compound & space group & case & theory & γ$_{surf}$ [J/m^2] \\
\hline
Co$_2$NiSi$_6$ & I4/mmm, #139 & (1 0 0) facet, 7.6 Å film & MACE-MPA-0 (machine-learned potential) & 1.47 \\